First-principles data

Task: estimate the r2SCAN+rVV10 result for EtCOOH adsorbed on bare Co(0001) (coverage 1.19 per nm², intact).
Answer: length of the shortest adsorbate-to-surface O-Co bond 2.07 Å, largest Δd(C-O) on adsorption -0.050 Å, largest Δd(O-H) on adsorption 0.034 Å and largest C-C bond length change upon adsorption -0.013 Å